{"compound": "Langmuir–Hinshelwood step CH3CH2OH* + Cl* → CH3CH2O* + HCl* on the (110) surface of Mo precovered with 8.0 Cl per nm²", "system": "1.12 nm² cell", "method": "r²SCAN+rVV10//rev-vdW-DF2", "remark": "the same calculation in rev-vdW-DF2 missed its lab check on clean surfaces' barriers; the layer rearranges into a higher form than its reference, and a lower one may exist; the barrier may be too high, as the path starts above the reactants' lowest state", "E_TS − E_IS, with the reactants adsorbed separately as the initial state [eV]": 1.41}
{"compound": "SiH4 on CO-covered, Si-terminated NiSi2(111) (CO coverage 7.8 nm⁻²)", "system": "1.15 nm² cell", "method": "RPBE//rev-vdW-DF2", "remark": "the same calculation in rev-vdW-DF2 missed its lab check on clean surfaces; the surface itself rearranges; the layer rearranges into a lower form than its reference; an adsorbed state may be short-lived; the layer has a lower arrangement that the search missed; the layer is metastable", "surface binding energy of the adsorbate, E_b (negative if bound) [eV]": 0.37, "ΔΔE_ads vs. clean surface (positive = weaker binding) [eV]": 0.27}
{"compound": "the gas-phase protolysis Ru(Me-amd)2(CO)2 + HCOOH → Ru(Me-amd)(HCOO)(CO)2 + HMe-amd", "system": "HMe-amd: N,N'-dimethylacetamidine, Me-amd: N,N'-dimethylacetamidinate", "method": "ωB97X-D3(BJ)", "r(Ru–N) of the reacting bond in the first reactant [Å]": 2.09, "Mayer's bond order for the reacting ruthenium-nitrogen bond in the first-listed reactant": 1.02, "q_Hirshfeld(Ru) in the first reactant [e]": 0.42, "bond distance d(H–O) (reactant 2, reacting bond) [Å]": 0.97, "MBO of the reacting H–O bond in reactant 2": 0.95}
{"compound": "Al1 Ru1", "space_group": "No. 221", "system": "randomly placed In atoms on Ru sites, 2.8 per 100 lattice sites, or 6% of the Ru sites, atoms at rest, averaged over directions", "method": "r²SCAN + Kubo-Greenwood on PBEsol geometries", "electrical resistivity in the T → 0 limit [uOhm cm]": 20.0, "ρ_res/c (c = defect concentration) [μΩ cm per % of sites]": 7.1}
{"compound": "sulfur substituted for silicon at the (114)[1-10] symmetrical tilt grain boundary in C11b-structured WSi2", "system": "one solute atom per 0.82 nm²", "method": "RPBE", "remark": "not checked against measurements", "E_seg at the most stable segregation site, relative to a substitutional site in bulk WSi2 (negative if bound) [eV]": -1.39}
{"compound": "e⁻ + Mn(OH)(Me-amd) → Mn(OH)⁻ + Me-amd DEA reaction of the free molecule", "system": "Me-amd: N,N'-dimethylacetamidinato", "method": "PBE0-D3(BJ)//ωB97X-D3(BJ)", "remark": "not checked against measurements", "thermodynamic threshold energy at 0 K [eV]": 2.88}
{"compound": "gas-phase ligand exchange TaH3Cp2 + AlCl3 → TaH2Cp2Cl + AlHCl2", "method": "transition-state theory with Eckart tunneling on ωB97M-V//ωB97X-D3(BJ)", "remark": "not checked against measurements; overstated, as the saddle lies below the reactants; the pair may be trapped as a complex", "base-10 logarithm of the high-pressure-limit probability of reaction per collision at 100 °C": -7.7, "base-10 logarithm of the high-pressure-limit probability of reaction per collision at 200 °C": -6.5, "base-10 logarithm of the high-pressure-limit probability of reaction per collision at 300 °C": -6.4, "base-10 logarithm of the high-pressure-limit probability of reaction per collision at 400 °C": -6.3}
{"compound": "In solute at the (20-21)[1-210] symmetrical tilt grain boundary in hcp Ru", "system": "substituting for Ru 2.2 Å from the boundary plane, one solute atom per 0.72 nm²", "method": "r2SCAN", "remark": "this method missed its lab check", "E_seg relative to a substitutional site in bulk Ru (negative if bound) [eV]": -0.25}
{"compound": "wurtzite GaN", "system": "molybdenum in an interstitial position, charge +2, spin 1, about Cs symmetry, nucleus: Mo with 6 N at 2.08 to 2.43 Å and 5 Ga at 2.31 to 2.69 Å, part of the defect and with the most spin", "method": "r²SCAN on HSE06 geometries", "net spin within the atom's Voronoi cell [electrons]": 1.444}
{"compound": "cyclo-CH2CH2CH2CH2CH2CH/Ti5Si3(0001) (Si/Ti termination)", "method": "rev-vdW-DF2", "remark": "the program warned about an electronic state", "d(C_ads–Ti_surf), shortest [Å]": 2.36, "d(H_ads–Ti_surf), shortest [Å]": 2.06, "d_max(C-C) within the adsorbate [Å]": 1.55}
{"compound": "Mo1 Si2", "space_group": "No. 139", "system": "free-standing 0.59 nm thick (101) film, 6 atomic layers, both faces Si-terminated and cut 0.99 Å above the next Mo layer, with 7.4 N atoms/nm² adsorbed in an ordered layer on the top face", "method": "PBEsol on rescaled r²SCAN geometries", "remark": "this method missed its lab check on elements' work functions; partly reconstructed from the ideal cut", "WF (avg. of top and bottom faces) [eV]": 4.82}
{"compound": "an O vacancy near the interface of HfSiO4 on Si(001)", "system": "2.7 Å into the amorphous HfSiO4 from interface 1, the upper (001) face of Si against HfSiO4, total charge +1, reaction: H in the O vacancy → the vacancy + H on a nearby anion", "method": "HISS + transition-state theory with a kT/h prefactor", "remark": "one path at one site in one model; not checked against measurements", "decadic logarithm of the forward rate constant in 1/s, corrected for zero-point energy, at 125 °C": -11.8, "decadic logarithm of the forward rate constant in 1/s, corrected for zero-point energy, at 400 °C": -1.4}
{"compound": "reactant complex (RC) for the ligand-exchange reaction TiH2Cl2 + BH3 → TiH3Cl + BH2Cl in the gas phase", "system": "singlet", "method": "ωB97X-D3(BJ)", "ΔS(298 K, 1 bar) relative to separated reactants [J/(mol K)]": -147.8, "bond length d_Ti–B of the additional bond between the two reacting species [Å]": 2.11, "MBO(Ti–B) for the additional bond between reactants 1 and 2": 0.65, "bond length d_Ti–H of the additional bond between the two reacting species [Å]": 1.96, "MBO(Ti–H) for the additional bond between reactants 1 and 2": 0.27, "bond length d_H–B of the additional bond between the two reacting species [Å]": 1.25}
{"compound": "LiF(100)", "system": "ligand transfer F* + Al(CH3)2(OCH3) → OCH3* + AlF(CH3)2, which hands OCH3 to a top Li atom (originally bonded to 5 F), 1.18 nm² cell", "method": "r²SCAN+rVV10", "q_Bader(F, reacting atom) at the TS [e]": -0.92, "q_Bader(Al, reacting atom) at the TS [e]": 2.49, "q_Bader(O, reacting atom) at the TS [e]": -1.38}
{"compound": "N-decorated Σ3 (112)[1-10] coherent twin boundary of bcc W", "system": "interstitial, 2.71 solute atoms per nm²", "method": "LAK + Landauer transport", "remark": "the same calculation in r2SCAN missed its lab check on pure metals' clean boundaries; may not be converged", "ΔRA relative to the clean boundary [fΩ m²]": 0.19, "specific resistance [fΩ m²]": 1.29, "1 − T̄ (T̄ = mean electron transmission probability) [%]": 48.7, "areal Landauer conductance [×10¹⁵ S/m²]": 0.3757}
{"compound": "rutile TiO2", "system": "aluminum substitutional on titanium, net spin 1 μB at charge 0 and 0 μB at charge -1", "method": "HSE06 + one-dimensional multiphonon theory", "remark": "depends on the cell's size; the host also self-traps holes; from an extrapolated curve; other routes probably dominate; such values missed their lab check badly, and real capture can be far faster", "direct NMP hole capture cross section, 300 K, charge state -1 [cm²]": 2.4e-16, "direct NMP hole capture cross section, 150 K, charge state -1 [cm²]": 6.8e-18, "direct NMP hole capture cross section, 450 K, charge state -1 [cm²]": 1.1e-15, "direct multiphonon hole capture coefficient at 300 K for the defect in charge state -1 [cm³/s]": 1.7e-09, "activation energy of the hole capture cross section near 300 K for charge state -1 [eV]": 0.11}